| Crystal | Space group | System | Theory | Result | measured |
|---|---|---|---|---|---|
| CaMn2Ge2H | P4/mmm | (113) surface | r2SCAN meta-GGA | work function 4.04 eV | - |
| orthorhombic BeSiN2 | Pna21 | (110) surface | r2SCAN meta-GGA | ionization energy 5.49 eV | - |
| TiMo2Fe2Ru4Zn2Sb | I4/mmm, No. 139 | (101)-oriented surface | r2SCAN meta-GGA | work function 4.55 eV | - |
| AuGeN | P21/m | - | r2SCAN meta-GGA | net moment 0.00 μB/atom | - |
| CrVF7 | P-1, No. 2 | - | r2SCAN+U+rVV10 | volume 12.3 Å³/atom | - |
| Co3TiS5 | P2_1/c, No. 14 | - | r2SCAN+rVV10 | energy of formation -0.82 eV/atom | - |
| Gd2W2O9 | P2_1/c, No. 14 | - | r2SCAN meta-GGA | bulk modulus 132 GPa | - |
| trimanganese silicide (Mn3Si) | P6_3/mmc, No. 194 | - | r2SCAN, by a search for non-collinear orders | net moment with spins free to turn 0.00 μB per formula unit | - |
| Mg3SbP | R3c | - | diffusion Monte Carlo on cohesion (with LDA's fixed nodes, against r2SCAN) | correction by diffusion Monte Carlo to the cohesive energy -0.11 eV per atom | - |
| Nb5Fe2Al13 | I4/m | - | DFT (PBEsol) | bulk modulus 136 GPa | - |
| rock-salt indium nitride | Fm-3m, No. 225 | - | r2SCAN meta-GGA | bulk modulus 186 GPa | bulk modulus 163 GPa (rock-salt, high-pressure phase, zero-pressure value, energy-dispersive XRD) |
| GaSnTaO6 | Pnc2, No. 30 | - | r2SCAN+rVV10 | volume 11.0 Å³/atom | - |
| tricobalt tetrasulfide (Co3S4) | C2/m, No. 12 | - | r2SCAN+rVV10 | density 5.05 g/cm³; cohesive energy 4.40 eV/atom | Co3S4 (spinel, Fd-3m): density 4.87 g/cm³ (X-ray density) |
| SrCa3Mn4O12 | Pmc2_1, No. 26 | - | r2SCAN+U | largest atomic moment 2.53 μB; magnetisation 0.00 T; lead of parallel spins over the best other order -26.5 meV per magnetic atom | - |
| Mn2Fe3Co7Ga2 | R-3m, No. 166 | - | r2SCAN meta-GGA | net moment 1.69 μB/atom | - |
| Be2CON2 | P6_3cm, No. 185 | - | r2SCAN+rVV10 | energy of formation -1.42 eV/atom | - |
| YHfSnN3 | C2/m, No. 12 | - | r2SCAN+rVV10 | volume 16.7 Å³/atom | - |
| Co5Ni2In11 | F222 | - | r2SCAN meta-GGA | volume 18.1 Å³/atom | - |
| Nb2V5MnSiB4 | Imm2 | - | r2SCAN meta-GGA | volume 11.4 Å³/atom | - |
| AuScGeO5 | P212121 | - | r2SCAN meta-GGA | net moment 0.00 μB/atom | - |
| K4CdO3 | Imm2 | - | r2SCAN meta-GGA | electronic permittivity by r2SCAN 3.27 | - |
| Y3Rh2Ge | Pnma, No. 62 | - | r2SCAN meta-GGA | volume 22.0 Å³/atom | - |
| Cr2RuS5 | P-1 | - | r2SCAN+rVV10 | computed least direct gap 0.44 eV | - |
| ZnIn2SnO6 | Pna2_1, No. 33 | - | r2SCAN+rVV10 | density 6.78 g/cm³; energy above competing phases 45 meV/atom; cohesive energy 4.58 eV/atom | - |